Formula	Symmetry	System	Method	Work function Φ [eV]
ZrSeTe	C2/m, monoclinic	ultrathin sheet, 2L	TM	5.04